Simulation summary

We ran DFT-HSE06 on the point defect V_Hf in monoclinic HfO2 [#14] (net spin 1 μB at charge +1 and 0 μB at charge 0) (remark: the same atoms are lower as another defect; such barriers missed their lab check, and real ones can be far lower) and found that its electron capture barrier Eb (classical, CCD, initial charge state q = +1) is 1.62 eV.